According to SOGGA, LiAgO [F-43m] has a V/N of 12.3 Å³ per atom.
At the PBEsol level, HfNb2C2 [R-3m] shows a softest optical mode frequency at q = 0 (negative if unstable) of 124.4 cm-1, an ab-plane electron-phonon resistivity at 300 K of 18.43 μΩ·cm, a ρ_ph(300 K) along c of 24.10 μΩ·cm, a λ_ep of 0.235 and a 300 K electron mean free path of 12.54 nm.
According to evGW0@r²SCAN, chalcopyrite BeGeAs2 has a calculated band gap E_g of 1.39 eV.
According to r²SCAN, SnGe4Si [Imm2] (pressurized to 3 GPa) (remark: without LO-TO splitting) has an ω_max(Γ) of 392 cm-1.
At the r²SCAN+D3(BJ) level, gamma-InSe [R3m] (pressurized to 6 GPa) shows a V/N of 25.7 Å³ per atom.
At the HISS level, Ti2Mg [I4/mmm] shows a softest optical mode frequency at q = 0 (negative if unstable) of 153.7 cm-1.
According to PBEsol+U, AgZnVS3O [P1] (remark: doubtful: this method may have relaxed the cell to another structure than the given one) has a calculated band gap E_g of 0.62 eV.
According to r²SCAN, InGaZnO4 [R3m] (-2% biaxial strain in the (0001) plane) has a strain component in the direction normal to (0001) of 1.862 %.